Within HSE06 on r2SCAN geometries, a Zn atom (bonded to 4 O; 3.58 Å from the defect) at interstitial H (charge +1; as a hydroxyl; nearest metals Zn at 2.3 Å, Ga at 2.4 Å, Zn at 2.8 Å, In at 3.0 Å and Ga at 3.1 Å) in am-InGaZnO$_4$ (remark: such values missed their lab check; a learned potential made the glass; the structure isn't a minimum in HSE06; includes a lasting rearrangement of the glass) is found to have a C_Q (e²qQ/h) of ⁶⁷Zn of 24.6 MHz.